Computed values

Within HSEsol, GeBi2S2Te2 (space group R3m) is found to have a calculated band gap of 1.2 eV. Within PW91, Pt<sub>2</sub>GeSi(100) surface (space group Pmn2<sub>1</sub>, #31) (slab thickness = 7.3 Å) is found to have a calculated band gap of 0.0 eV. Within GGA-PBEsol, FeCoNi(010) surface (space group Imm2, #44) (slab thickness = 7.0 Å) is found to have a mean nearest-neighbour (NN) spacing of 2.427 Å, a geometric slab thickness excluding atomic radii of 5.217 Å and a shortest interatomic contact of 2.412 Å. A two-dimensional structure of Si<sub>6</sub>As<sub>5</sub>P was studied in DFT-LDA, where its calculated band gap equals 1.7 eV. Pt<sub>2</sub>InAs(100) surface (space group Pmn2<sub>1</sub>, #31) (slab thickness = 7.4 Å) was studied in revPBE (remark: doubtful: it includes the strain energy of another functional's geometry), where its surface energy equals 0.8 J/m2. Within GGA-PBEsol, In<sub>2</sub>AlGaO<sub>6</sub> (space group R3, #146) is found to have a ρ of 6.601 g/cm^3, a mean nearest-neighbour (NN) spacing of 1.956 Å, an a-axis length of 5.205 Å, a c lattice constant of 13.59 Å, an average distance between Ga and its 6 nearest neighbours of 2.018 Å and an average distance between Al and its 6 nearest neighbours of 1.944 Å. SrCu<sub>2</sub>Sb<sub>2</sub>(100) surface (space group P4/nmm, #129) (slab thickness = 9.1 Å) was studied in PBEsol+D3(BJ), where its density of states within about 0.2 eV of the Fermi energy equals 0.440 states/eV per atom. Within GGA-PBE, Ga substituting for Ge in Ti2Ta2Si3Ge (space group Pm) (1 in 4) is found to have a substitutional energy of 0.0 eV.